DFT results

amorphous multicomponent oxide with In, Ga and Zn cations in a mole ratio of 4:1:1, 12 non-hydroxyl O atoms (those within 4 Å of the defect) at interstitial H (charge +1; as a hydroxyl; nearest metals Zn at 2.4 Å, In at 2.5 Å, In at 2.6 Å, In at 2.7 Å and In at 2.7 Å)
functional: r²SCAN
remark: not checked against measurements; a learned potential made the glass; without the cell's charged background, about 0.2 eV higher per unit of positive charge
average O 1s XPS binding-energy shift (initial-state approximation, referenced to the same atoms without the defect): 0.08 eV

amorphous multicomponent oxide with In, Ga and Zn cations in a mole ratio of 2:3:1, 18 O atoms (those within 4 Å of the defect) at an O vacancy holding one H (charge -1; as H on metal; the missing O was bonded to 2 In, 1 Ga and 1 Zn; nearest metals In at 1.5 Å, In at 1.8 Å, In at 2.6 Å, In at 2.8 Å and Ga at 3.4 Å)
functional: r²SCAN
remark: not checked against measurements; a learned potential made the glass; metals trap two of the electrons, and in HSE06 such forms are almost never as stable as charge +1; without the cell's charged background, about 0.2 eV higher per unit of positive charge
average O 1s XPS binding-energy shift (initial-state approximation, referenced to the same atoms without the defect): 0.07 eV

amorphous multicomponent oxide with In, Ga and Zn cations in a mole ratio of 3:1:2, 20 O atoms (those within 4 Å of the defect) at an O vacancy holding one H (charge -1; as H on metal; the missing O was bonded to 2 In and 2 Zn; nearest metals In at 1.3 Å, In at 1.7 Å, In at 2.8 Å, Zn at 3.8 Å and Ga at 3.8 Å)
functional: r²SCAN
remark: not checked against measurements; a learned potential made the glass; metals trap two of the electrons, and in HSE06 such forms are almost never as stable as charge +1; without the cell's charged background, about 0.2 eV higher per unit of positive charge
average O 1s XPS binding-energy shift (initial-state approximation, referenced to the same atoms without the defect): -0.14 eV

amorphous multicomponent oxide with In, Ga and Zn cations in a mole ratio of 3:1:1, 13 O atoms (those within 4 Å of the defect) at interstitial H (charge -1; as H on metal; nearest metals In at 1.8 Å, Ga at 1.8 Å, In at 3.1 Å, Ga at 3.1 Å and In at 3.4 Å)
functional: r²SCAN
remark: not checked against measurements; a learned potential made the glass; usually not the lowest form at this charge; without the cell's charged background, about 0.2 eV higher per unit of positive charge
average O 1s XPS binding-energy shift (initial-state approximation, referenced to the same atoms without the defect): -0.27 eV

amorphous InGaZnO4 (a-InGaZnO4), 14 O atoms (those within 4 Å of the defect) at an O vacancy (charge 0; the missing O was bonded to 2 In, 1 Ga and 1 Zn; nearest metals In at 1.8 Å, Zn at 1.9 Å, Ga at 2.2 Å, In at 2.7 Å and Zn at 3.2 Å)
functional: r²SCAN
remark: not checked against measurements; a learned potential made the glass
average O 1s XPS binding-energy shift (initial-state approximation, referenced to the same atoms without the defect): 0.03 eV

amorphous In-Zn oxide (In:Zn = 1:1), 10 non-hydroxyl O atoms (those within 4 Å of the defect) at interstitial H (charge -1; as a hydroxyl; nearest metals In at 2.6 Å, In at 2.6 Å, Zn at 2.7 Å, In at 2.7 Å and In at 2.9 Å)
functional: r²SCAN
remark: not checked against measurements; a learned potential made the glass; it may ionize in a larger cell; metals trap two of the electrons, and in HSE06 such forms are almost never as stable as charge +1; without the cell's charged background, about 0.2 eV higher per unit of positive charge
average O 1s XPS binding-energy shift (initial-state approximation, referenced to the same atoms without the defect): -0.04 eV

amorphous multicomponent oxide with In, Ga and Zn cations in a mole ratio of 1:1:4, 84 O atoms, pristine, quenched model 4
functional: r²SCAN
remark: not checked against measurements; a learned potential made the glass
mean O 1s core-level binding-energy shift for the 7 sites with 1 In, 1 Ga and 1 Zn nearest neighbors (initial state, relative to the mean of all O sites): -0.21 eV
mean O 1s core-level binding-energy shift for the 7 sites with 1 In, 1 Ga and 2 Zn nearest neighbors (initial state, relative to the mean of all O sites): 0.26 eV
mean initial-state 1s binding energy of the 16 O atoms bound to 1 In and 3 Zn minus that of all O atoms: -0.06 eV
mean initial-state 1s binding energy of the 12 O atoms bound to 4 Zn minus that of all O atoms: -0.13 eV

amorphous multicomponent oxide with In, Ga and Zn cations in a mole ratio of 1:3:2, 14 O atoms (those within 4 Å of the defect) at an O vacancy (charge 0; the missing O was bonded to 1 In and 2 Ga; nearest metals Ga at 1.5 Å, Ga at 1.6 Å, In at 2.7 Å, Zn at 3.3 Å and In at 3.5 Å)
functional: r²SCAN
remark: not checked against measurements; a learned potential made the glass
average O 1s XPS binding-energy shift (initial-state approximation, referenced to the same atoms without the defect): -0.08 eV

metal-insulator-metal stack (amorphous SiO2, TiN(001) electrodes, O excess of 1.7 atoms/nm²), model's 10 O atoms bonded to one Si and one Ti in the amorphous SiO2 in a stack
functional: PBEsol on r2SCAN geometries
remark: atoms' shifts narrowly missed their lab check; one small model of the interface; the shift's zero is unsure by a few tenths of an eV
average initial-state O 1s core-level shift relative to the mean line in amorphous SiO2 3 to 5.5 Å from the metal: -0.71 eV
lower end of the range of initial-state O 1s XPS shifts relative to the mean line 3 to 5.5 Å away from the metal in amorphous SiO2: -0.88 eV
maximum initial-state O 1s binding energy minus the mean value in the amorphous SiO2 layer 3–5.5 Å from the metal: -0.47 eV

amorphous multicomponent oxide with In, Ga and Zn cations in a mole ratio of 2:2:1, 15 non-hydroxyl O atoms (those within 4 Å of the defect) at interstitial H (charge -1; as a hydroxyl; nearest metals Zn at 2.3 Å, Ga at 2.4 Å, Ga at 2.4 Å, In at 2.8 Å and In at 2.9 Å)
functional: r²SCAN
remark: not checked against measurements; a learned potential made the glass; it may ionize in a larger cell; metals trap two of the electrons, and in HSE06 such forms are almost never as stable as charge +1; without the cell's charged background, about 0.2 eV higher per unit of positive charge
average O 1s XPS binding-energy shift (initial-state approximation, referenced to the same atoms without the defect): -0.25 eV

HfO2/SiO2 on Si(001) (model 2), model's 25 O atoms bonded to two Si in the amorphous SiO2 on the channel's lower face in a stack
functional: PBEsol on HSE06 geometries
remark: atoms' shifts narrowly missed their lab check; one small model of the interface; includes this model's interface dipole
average initial-state O 1s core-level shift relative to the mean binding energy inside the amorphous SiO2 on the top surface of the channel: -0.43 eV
minimum initial-state O 1s core-level shift relative to the mean binding energy inside the amorphous SiO2 on the top surface of the channel: -0.83 eV
initial-state shift of the oxygen 1s binding energy (highest value, relative to the mean inside the amorphous SiO2 on the channel's upper face): 0.05 eV

Al2O3 on InGaZn4O7 (both amorphous), model's 6 O atoms bonded to four Al in the amorphous Al2O3 in a stack
functional: PBEsol on HSE06 geometries
remark: atoms' shifts narrowly missed their lab check; one small model of the interface; includes this model's interface dipole
average initial-state oxygen 1s core-level binding energy shift with respect to the mean line position within the amorphous InGaZn4O7: -0.64 eV
minimum O 1s binding-energy shift in the initial-state approximation, referenced to the mean line inside the amorphous InGaZn4O7 layer: -1.04 eV
maximum initial-state O 1s XPS chemical shift, measured from the mean peak position inside the amorphous InGaZn4O7: -0.05 eV

amorphous multicomponent oxide with In, Ga and Zn cations in a mole ratio of 5:1:6, 9 non-hydroxyl O atoms (those within 4 Å of the defect) at interstitial H (charge +1; as a hydroxyl; nearest metals In at 2.6 Å, In at 2.6 Å, In at 2.7 Å, In at 2.8 Å and Zn at 3.5 Å)
functional: r²SCAN
remark: not checked against measurements; a learned potential made the glass; includes a lasting rearrangement of the glass; without the cell's charged background, about 0.2 eV higher per unit of positive charge
average O 1s XPS binding-energy shift (initial-state approximation, referenced to the same atoms without the defect): 0.00 eV

non-crystalline Al2O3 on top of a single WSe2 monolayer, model's 4 O atoms bonded to two Al and one H in the amorphous Al2O3 in a stack
functional: PBEsol on HSE06+D3(BJ) geometries
remark: atoms' shifts narrowly missed their lab check; one small model of the interface
average initial-state oxygen 1s core-level binding energy shift with respect to the mean line position within the amorphous Al2O3: 1.12 eV
minimum O 1s binding-energy shift in the initial-state approximation, referenced to the mean line inside the amorphous Al2O3 layer: 0.43 eV
maximum initial-state O 1s XPS chemical shift, measured from the mean peak position inside the amorphous Al2O3: 1.70 eV

amorphous oxide of In and Ga in the atomic ratio 2:1, 14 O atoms (those within 4 Å of the defect) at an O vacancy holding one H (charge +1; as H on metal; the missing O was bonded to 3 In and 1 Ga; nearest metals In at 2.1 Å, Ga at 2.1 Å, In at 2.4 Å, In at 2.6 Å and In at 3.3 Å)
functional: r²SCAN
remark: not checked against measurements; a learned potential made the glass; without the cell's charged background, about 0.2 eV higher per unit of positive charge
average O 1s XPS binding-energy shift (initial-state approximation, referenced to the same atoms without the defect): 0.07 eV

amorphous In-Ga-Zn oxide (In:Ga:Zn = 1:2:1), 15 O atoms (those within 4 Å of the defect) at an O vacancy holding one H (charge -1; as H on metal; the missing O was bonded to 1 In, 2 Ga and 1 Zn; nearest metals Ga at 1.6 Å, In at 1.8 Å, Ga at 2.1 Å, Zn at 2.6 Å and Zn at 3.6 Å)
functional: r²SCAN
remark: not checked against measurements; a learned potential made the glass; metals trap two of the electrons, and in HSE06 such forms are almost never as stable as charge +1; without the cell's charged background, about 0.2 eV higher per unit of positive charge
average O 1s XPS binding-energy shift (initial-state approximation, referenced to the same atoms without the defect): -0.13 eV